## Ba2ZrTiO6 in P4/mmm, -0.5% uniaxial deformation along [001]
GGA-PBEsol results
energy relative to the unstrained cell: 0.333 meV/atom
uniaxial stress, positive in tension: -1.441 GPa

## Fe2Co3Pt3 in P-4m2, biaxial ε∥ = -1.6%, (001) plane
CHGNet 0.3.0 (machine-learned potential) results
energy relative to the unstrained cell: 1.055 meV/atom
mean in-plane stress, positive in tension: -0.816 GPa

## CdHgSSe in R3m, -1.5% biaxial strain in the (0001) plane
vdW-DF-cx results
energy relative to the unstrained cell: 3.208 meV/atom
mean in-plane stress, positive in tension: -1.252 GPa

## ordered Ge0.5Si0.5O2 in P2_1/c, -0.5% uniaxial deformation along [010]
rigid-ion Morse (force field) results
energy relative to the unstrained cell: 0.257 meV/atom
uniaxial stress, positive in tension: -1.823 GPa

## Sn2CSi in R3m, biaxial ε∥ = +1%, (0001) plane
PET-OMAD-S (machine-learned potential) results
energy relative to the unstrained cell: 1.826 meV/atom
mean in-plane stress, positive in tension: 1.377 GPa

## ordered Sn0.125Si0.875C in Pm, applied [010]–[100] shear of +4.5%
SevenNet-0 (machine-learned potential) results
energy relative to the unstrained cell: 7.651 meV/atom
shear stress: 4.875 GPa

## ordered Sc0.5In0.5N in P4/mmm, under uniaxial strain of +1% in the [110] direction, other dimensions fixed
DFT-LDA results
energy relative to the unstrained cell: 1.275 meV/atom
uniaxial stress, positive in tension: 3.421 GPa

## CdGa2GeN4 in I-4, biaxial ε∥ = -1.5%, (001) plane
GGA-PBEsol results
energy relative to the unstrained cell: 4.070 meV/atom
mean in-plane stress, positive in tension: -3.549 GPa

## La2WO6 in I-42m, biaxial ε∥ = -1%, (001) plane
GGA-PBEsol results
energy relative to the unstrained cell: 1.392 meV/atom
mean in-plane stress, positive in tension: -1.177 GPa

## Ga5Al2P2As5 in R3m, +3% uniaxial deformation along [1-100]
GFN1-xTB (tight binding) results
energy relative to the unstrained cell: 5.381 meV/atom
uniaxial stress, positive in tension: 2.514 GPa

## Ca2LaCP in P4mm, +1.5% biaxial strain in the (001) plane, other dimensions held
r²SCAN results
energy relative to the unstrained cell: 4.023 meV/atom
mean in-plane stress, positive in tension: 1.710 GPa

## Rb4SnO4 in P-1, under uniaxial strain of +3% in the [100] direction, other dimensions fixed
MACE-MPA-0 (machine-learned potential) results
energy relative to the unstrained cell: 2.687 meV/atom
uniaxial stress, positive in tension: 1.143 GPa

## Ta5NbN6 in P-6, +1.2% uniaxial strain along [11-20]
PET-OMAD-S (machine-learned potential) results
energy relative to the unstrained cell: 1.825 meV/atom
uniaxial stress, positive in tension: 4.519 GPa

## ordered Ge0.75Si0.25 in C2/m, -3% biaxial strain parallel to (001), zero out-of-plane strain
GGA-PBE results
energy relative to the unstrained cell: 23.07 meV/atom
mean in-plane stress, positive in tension: -5.707 GPa

## LaAlO3 in Imma, biaxial ε∥ = +1.2%, (001) plane
r²SCAN results
energy relative to the unstrained cell: 4.051 meV/atom
mean in-plane stress, positive in tension: 5.167 GPa

## NiCo2B in Pnma, +0.75% biaxial strain in the (001) plane
PET-OMat-S (machine-learned potential) results
energy relative to the unstrained cell: 0.999 meV/atom
mean in-plane stress, positive in tension: 2.270 GPa

## TaNbMoSi6 in P2, +2% uniaxial deformation along [001]
PET-MAD-S 1.6 (machine-learned potential) results
energy relative to the unstrained cell: 5.562 meV/atom
uniaxial stress, positive in tension: 6.307 GPa

## SrSnO3 in R-3, -1% uniaxial deformation along [0001]
rigid-ion Morse (force field) results
energy relative to the unstrained cell: 0.570 meV/atom
uniaxial stress, positive in tension: -1.249 GPa

## Sn2Ge2SeTe3 in Cm, under uniaxial strain of -3% in the [001] direction, other dimensions fixed
GGA-PBE results
energy relative to the unstrained cell: 4.072 meV/atom
uniaxial stress, positive in tension: -1.484 GPa

## hcp Ag, +2.4% biaxial strain parallel to (10-10), zero out-of-plane strain
EAM (force field) results
energy relative to the unstrained cell: 12.83 meV/atom
mean in-plane stress, positive in tension: 4.767 GPa

## BaSbCl in Cc, +1.5% uniaxial deformation along [010]
SevenNet-0+D3(BJ) (machine-learned potential) results
remark: doubtful: it relaxed to a cell whose proportions differ from the given one's by over 8%
energy relative to the unstrained cell: 0.199 meV/atom
uniaxial stress, positive in tension: 0.129 GPa

## HfFeSe in F-43m, -1.2% uniaxial deformation along [111]
PET-OMAD-S (machine-learned potential) results
energy relative to the unstrained cell: 0.940 meV/atom
uniaxial stress, positive in tension: -1.714 GPa

## gray selenium (Se), -3% uniaxial deformation along [1-100]
PET-OMAD-S+D3(BJ) (machine-learned potential) results
energy relative to the unstrained cell: 2.127 meV/atom
uniaxial stress, positive in tension: -1.171 GPa

## PbZrO3 in Amm2, under uniaxial strain of +2% in the [010] direction, other dimensions fixed
PET-OMat-S (machine-learned potential) results
energy relative to the unstrained cell: 4.054 meV/atom
uniaxial stress, positive in tension: 4.205 GPa